Calculated properties

In3Ga2N5 (Cm), +1.5% uniaxial strain along [010], other dimensions held by GFN1-xTB (tight binding) -> energy relative to the unstrained cell 1.459 meV/atom, uniaxial stress, positive in tension 2.011 GPa
strontium ruthenium niobium oxide Sr2RuNbO6 (P4/mmm), under uniaxial strain of +1% in the [110] direction by DFT-PBE -> mean transverse strain -0.300 %